DFT (PBEsol) predicts that Ag2 Ge1 S4 Zn1 (Pc) (remark: without LO-TO splitting) has a highest Γ-point phonon frequency of 376 1/cm. PET-OMat-S (machine-learned potential) predicts that orthorhombic B$_{4}$NAs$_{3}$ (#25) has a lowest ω$_{opt}$(Γ) (< 0 if imaginary) of -276.8 1/cm. HSE06 hybrid DFT gives pyrite-type SnO$_{2}$ a computed smallest direct gap of 2.785 eV. Experimentally, SnO2 (P42/mnm) has a band gap of 3.5 eV (n-type electrode). HSE06 hybrid DFT predicts that trigonal HgBe$_{3}$Se$_{3}$Te (#156) has a computed electronic band gap of 0.00 eV. DFT (PBEsol) gives rhombohedral CoCu$_{3}$ (#166) (constrained to the CoPt$_{3}$ lattice) a net magnetic moment μ of 0.45 μB per atom. r2SCAN+D3(BJ) predicts that tetragonal ZrTiPt$_{2}$Si$_{2}$ (#115) (under biaxial strain of -2.4% in the (100) plane) (remark: doubtful) has a static k value of 20.0. AM05 gives trigonal Mg$_{2}$YAs$_{2}$ (#164) a lowest ω$_{opt}$(Γ) (< 0 if imaginary) of 126.2 1/cm. DFT-LDA gives tetragonal Ca$_{6}$AgAuIn$_{4}$ (#139) a computed electronic band gap of 0.00 eV. r2SCAN meta-GGA gives orthorhombic TaPt$_{5}$ (#65) (external pressure of 8 GPa) a lattice parameter a of 3.898 Å, a unit cell dimension b of 11.73 Å, a c of 3.969 Å, a theoretical density of 21.16 g/cm3, a ⟨d$_{NN}$⟩ of 2.719 Å and a shortest Ta nearest-neighbour distance of 2.700 Å. BLYP predicts that Mn2P (I4/mcm) has a lowest ω$_{opt}$(Γ) (< 0 if imaginary) of 170.1 1/cm. HSE06 hybrid DFT gives tetragonal TaNbRu$_{4}$Pt$_{2}$ (#139) a bulk elastic modulus of 311 GPa. r2SCAN+rVV10 predicts that monoclinic ordered Hf$_{0.5}$Zr$_{0.5}$S$_{2}$ (#10) (under biaxial strain of -0.8% in the (001) plane) has a computed smallest direct gap of 1.318 eV. GFN1-xTB (tight binding) gives In3Al3NP5 (P3m1) (at 4.5 GPa) a lowest ω$_{opt}$(Γ) (< 0 if imaginary) of 22.87 1/cm. r2SCAN+SOC gives orthorhombic TiNb$_{2}$MoN$_{4}$ (#25) an average volume per atom of 10.2 Å³ per atom. HSE06+BSE predicts that tetragonal ordered LiCl$_{0.5}$Br$_{0.5}$ (#115) (external pressure of 0.5 GPa) has a ground-state direct-exciton binding energy of 0.820 eV, an E$_{opt}$ (first bright exciton) of 5.551 eV and a refractive index at λ = 589 nm from the Bethe–Salpeter equation of 1.825. PET-OMAD-S+D3(BJ) (machine-learned potential) gives HgGa4As4Se (R3m) an average volume per atom of 23.0 Å³ per atom. DFT (PBEsol) gives In3AlNSb3 (Cm) a theoretical density of 6.330 g/cm3, a ⟨d$_{NN}$⟩ of 2.443 Å, a lattice parameter a of 14.15 Å, a unit cell dimension b of 3.120 Å, a c of 9.147 Å and a β (conventional cell) of 102.8 °. DFT (PBEsol) predicts that TiPtNiZn (I-4m2) (-0.75% uniaxial strain along [100]) has a ⟨v$_{F}$⟩ of 1.547 10⁵ m/s, a strain energy of 0.151 meV/atom and a σ$_{uniaxial}$ (tensile > 0) of -0.517 GPa. MACE-MPA-0 (machine-learned potential) predicts that orthorhombic Zr$_{2}$TaN$_{3}$ (#71) has an average volume per atom of 11.7 Å³ per atom. HSE06+D3(BJ) predicts that In2Se5S (P1) (-1% uniaxial strain along [001]) has an average volume per atom of 26.3 Å³ per atom. DFT (PBEsol) predicts that trigonal Ba$_{5}$V$_{4}$O$_{15}$ (#164) (remark: without LO-TO splitting) has a highest Γ-point phonon frequency of 863 1/cm. r2SCAN meta-GGA gives orthorhombic TiMo$_{3}$ (#71) a DOS near E$_{F}$ (about ±0.2 eV) of 0.620 states/eV per atom, a ⟨v$_{F}$⟩ of 5.070 10⁵ m/s, a polarization-averaged intraband plasma energy of 6.170 eV and a product of resistivity and electron mean free path, averaged over directions of 8.647 10⁻¹⁶ Ω m². DFT (PBEsol) predicts that monoclinic Pb$_{3}$SnTe$_{4}$ (#12) has a lowest ω$_{opt}$(Γ) (< 0 if imaginary) of 38.32 1/cm, an average lattice thermal conductivity at 300 K of 1.757 W/mK and an isotopically pure lattice thermal conductivity κ$_{pure}$ at 300 K, averaged over x, y and z of 1.763 W/mK. rMS-RPBEl gives tetragonal PbSiGe$_{6}$ (#82) (remark: doubtful: it includes the strain energy of another functional's geometry) an E$_{form}$ of 0.11 eV/atom. TPSS gives triclinic In$_{2}$Si$_{2}$S$_{3}$O$_{3}$ (#1) a computed electronic band gap of 1.86 eV. r2SCAN meta-GGA gives orthorhombic SnPbGe$_{2}$ (#26) a lattice parameter a of 4.392 Å, a unit cell dimension b of 7.619 Å, a c of 7.232 Å, a theoretical density of 6.465 g/cm3 and a ⟨d$_{NN}$⟩ of 2.674 Å. DFT (PBEsol) predicts that hexagonal ZrMoN$_{2}$ (#174) has a second-order elastic constant C$_{33}$ of 583.9 GPa, a second-order elastic constant C$_{44}$ of 156.8 GPa, a Poisson's ratio (Voigt–Reuss–Hill average) of 0.270, a longitudinal sound speed in the polycrystalline material of 7.910 km s⁻¹, a transverse acoustic velocity v$_{T}$ in polycrystalline form of 4.442 km s⁻¹ and a θ$_{D}$ from elastic constants of 652.2 K. DFT (PBEsol) predicts that monoclinic MgSc$_{2}$HfN$_{4}$ (#10) (remark: without LO-TO splitting) has a highest Γ-point phonon frequency of 671 1/cm. vdW-DF-C09 gives tetragonal SrCaSb (#139) (external pressure of 2 GPa) a computed electronic band gap of 0.00 eV. SevenNet-0 (machine-learned potential) predicts that rhombohedral AgCuF$_{6}$ (#148) has an average volume per atom of 14.8 Å³ per atom. DFT (PBEsol) gives BeMg3Te4 (Cm) (remark: doubtful: two programs disagree under PBEsol) an average volume per atom of 30.2 Å³ per atom. vdW-DF-cx gives Au3Zn (P4/mmm) (remark: without LO-TO splitting) a highest Γ-point phonon frequency of 176 1/cm.